DFT results

Lu3Ru2Cu (space group P4/mmm)
functional: DFT-r2SCAN
⟨q_Bader⟩(Lu): 1.43 e
⟨q_Bader⟩(Ru): -1.59 e
⟨q_Bader⟩(Cu): -1.11 e

BiCuO2 (space group C2/m)
functional: DFT-r2SCAN
elastic stiffness C11: 128 GPa
elastic stiffness C12: 34.0 GPa
elastic stiffness C13: 33.5 GPa
elastic stiffness C22: 107 GPa
elastic stiffness C23: 33.2 GPa
elastic stiffness C33: 64.3 GPa

LiMgVO4 (space group Cmcm)
functional: DFT-r2SCAN
electron effective mass mn* (density of states): 5.1 m0
effective density of states for electrons at T = 300 K: 2.9e+20 cm^-3
E_CB2 − E_CB1: 0.03 eV
effective hole mass: 1.8 m0
m*_DOS,h: 2.2 m0
effective DOS Nv (T = 300 K): 8.3e+19 cm^-3

C8H7KS2 (space group P21/c)
functional: r2SCAN+rVV10
in-plane effective electron mass m*e,∥: 5.3 m0
electron effective mass mn* (density of states): 6.6 m0
effective density of states for electrons at T = 300 K: 4.2e+20 cm^-3
E_CB2 − E_CB1: 0.00 eV
effective hole mass: 22 m0
in-plane hole mass: 17 m0

Ca2Ru2Rh3B4 (space group Fmmm)
functional: DFT-r2SCAN
average volume per atom: 14 Å³/atom

YPd3Au4 (space group Immm)
functional: DFT-r2SCAN
elastic stiffness C11: 176 GPa
elastic stiffness C12: 131 GPa
elastic stiffness C13: 126 GPa
elastic stiffness C22: 179 GPa
elastic stiffness C23: 124 GPa
elastic stiffness C33: 184 GPa

C11H15ClN2O3S (space group P-1)
functional: r2SCAN+rVV10 shifted to the HSE06 gap
principal refractive index at 589 nm (35° from b): 1.59
index of refraction at 48° to the a-axis for a wavelength of 589 nm: 1.80
index of refraction at 43° to the a-axis for a wavelength of 589 nm: 1.89

C30H30HgN4 (space group P-1)
functional: r2SCAN+rVV10 shifted to the HSE06 gap
n∞: 1.95
clamped-ion dielectric permittivity ε(∞): 3.81
refractive index at 589 nm: 2.14
birefringence Δn at long wavelengths: 0.661
birefringence at a wavelength of 589 nm: 1.021
direct absorption onset at α = 1 μm⁻¹: 2.52 eV

Mg2Pd3Zn2 (space group Cmmm)
functional: DFT-r2SCAN
unscreened plasma energy of the conduction electrons: 6.55 eV
minimum unscreened plasma energy over polarizations: 5.90 eV
localised surface plasmon Q factor (−ε1/ε2) for 633 nm light: 1.1
solar absorptance of an opaque sample: 27 %
T_vis of a 10 nm film: 38 %
bandwidth of hyperbolic dispersion: 0.00 eV

Mg2RhGa (space group P63/mmc)
functional: DFT-r2SCAN
per-atom electron population of the occupied Rh(4d) states: 8.7
centroid of the occupied Rh 4d PDOS (EF = 0): -2.43 eV
per-atom electron population of the occupied Ga(4s) states: 1.4
centroid of the occupied Ga 4s PDOS (EF = 0): -6.63 eV
per-atom electron population of the occupied Ga(4p) states: 2.8
centroid of the occupied Ga 4p PDOS (EF = 0): -2.88 eV

Zr3Ni8Cu (space group R3m)
functional: DFT-r2SCAN
real permittivity ε′ at 633 nm: -7.2
ε2 at 633 nm: 25

Rb2PbPdF6 (space group Fm-3m)
functional: DFT-HSE06
calculated smallest direct gap: 3.21 eV

Ag2NiI4 (space group Fmm2)
functional: r2SCAN+U+rVV10
hole eff. mass (b direction): 0.31 m0
mh* (∥ c): 0.97 m0
hole effective mass along the a axis: 2.0 m0

Rb2Y2TeS3 (space group P3m1)
functional: r2SCAN+rVV10
electron effective mass in the ab plane: 0.53 m0
electron effective mass along c: 0.75 m0

Sr2Pd6As (space group C2/m)
functional: DFT-r2SCAN
average Bader volume of Sr: 17.1 Å³
average Bader volume of Pd: 20.0 Å³
average Bader volume of As: 17.7 Å³

C6H20CoN2O12 (space group P-1)
functional: r2SCAN+U+rVV10
convex hull distance ΔE_hull: 42 meV per atom
theoretical density: 1.87 g/cm3

C9H10HoN3O9 (space group P-1)
functional: r2SCAN+rVV10
enthalpy of formation: -0.9 eV atom⁻¹

ordered Ta0.5Nb0.5Mo3 (space group Amm2)
functional: DFT-r2SCAN
bandwidth of hyperbolic dispersion: 0.00 eV
mean interband ε″ (800–2500 nm): 40

CaF2 (space group Fm-3m)
functional: DFT-r2SCAN
K0: 90 GPa
measured: bulk modulus = 81 GPa (fluorite, isothermal, zero pressure)

BaPt2P3 (space group P21/c)
functional: DFT-HSE06
calculated smallest direct gap: 0.87 eV
calculated band-gap energy (incl. SOC): 0.46 eV
calculated lowest direct bandgap including spin-orbit interaction: 0.88 eV

Fe3Pt2 (space group P4/mmm)
functional: DFT-r2SCAN
closest Fe–Fe contact distance: 2.49 Å
shortest Fe–Pt distance: 2.63 Å

Fe2RhGe (space group F-43m)
functional: r2SCAN+SOC
orbital moment μL of Rh for spins parallel to the a axis: 0.015 Bohr magnetons

Ba5AuP2O (space group Cmc21)
functional: r2SCAN+rVV10
per-atom electron population of the occupied Ba(5p) states: 5.9
centroid of the occupied Ba 5p PDOS (EF = 0): -14.28 eV
per-atom electron population of the occupied Au(5d) states: 9.8
centroid of the occupied Au 5d PDOS (EF = 0): -4.86 eV
per-atom electron population of the occupied P(3p) states: 4.8
centroid of the occupied P 3p PDOS (EF = 0): -2.13 eV

CePa8 (space group I4/mmm)
functional: DFT-r2SCAN
electronic density of states at the Fermi level N(EF): 1.68 per eV per atom

Y5GaBi2 (space group Pnma)
functional: r2SCAN+rVV10
Vzz at the Ga nucleus: 3.56 ×10²¹ V/m²
EFG asymmetry (Ga): 0.08
modulus of the gallium nuclear quadrupole coupling e²Qq/h: 14.7 MHz
highest Ga NQR frequency: 7.36 MHz
Vzz at the Bi nucleus: 11.6 ×10²¹ V/m²
EFG asymmetry (Bi): 0.66

Na2AgICl6 (space group P1)
functional: r2SCAN+rVV10
calculated smallest direct gap: 1.13 eV
calculated band-gap energy (incl. SOC): 1.05 eV

RbK2CdBr5 (space group I4/mcm)
functional: r2SCAN+SOC
valence-band spin splitting Δv: 0.00 meV
valence-band spin-splitting strength αv: 0.00 eV Å
SOC-induced conduction-band spin splitting: 0.00 meV
conduction-band spin-splitting coefficient α: 0.00 eV Å

CsRaSiO3(OH) (space group P21)
functional: DFT-r2SCAN
average Bader volume of Cs: 32.4 Å³
average Bader volume of Ra: 29.9 Å³
average Bader volume of H: 1.7 Å³
average Bader volume of Si: 3.0 Å³
average Bader volume of O: 17.8 Å³

K3NpCl6 (space group R-3)
functional: r2SCAN+rVV10 shifted to the HSE06 gap
n∞: 1.57
clamped-ion dielectric permittivity ε(∞): 2.46
refractive index at 589 nm: 1.58
birefringence Δn at long wavelengths: 0.023
birefringence at a wavelength of 589 nm: 0.028
Vd: 45

LaRhAl4Ge2 (space group P4/mmm)
functional: DFT-r2SCAN
optical absorption per unit volume of a small spherical particle in water between 400 and 700 nm: 13 μm²/μm³
optical absorption per unit volume of a small spherical particle in water between 700 and 1350 nm: 4.4 μm²/μm³

Co5AuS8 (space group F-43m)
functional: DFT-r2SCAN
remark: metallic, and in good metals electrons carry most of the heat
ratio of bulk modulus to shear modulus: 2.40
longitudinal acoustic velocity: 5.64 km s⁻¹
transverse wave speed cT: 2.92 km s⁻¹
average sound speed v_avg: 3.27 km s⁻¹
Debye temperature: 389 K
κ_min: 1.0 W/mK

Mg2Pd6Au (space group P42/mnm)
functional: DFT-r2SCAN
density of states at the Fermi level with spin-orbit coupling: 0.42 per eV per atom